DFT results

iridium diboride (No. 59), (001) face, 8.0 Å film / r2SCAN meta-GGA / average nearest-neighbor distance ⟨d_NN⟩ 1.937 Å / z_max − z_min of the slab's atomic positions 6.398 Å / shortest interatomic contact 1.675 Å
La3PAs2 (Immm), (001) surface, 19.3 Å film / r2SCAN meta-GGA / average nearest-neighbor distance ⟨d_NN⟩ 3.011 Å / z_max − z_min of the slab's atomic positions 17.30 Å / shortest interatomic contact 2.891 Å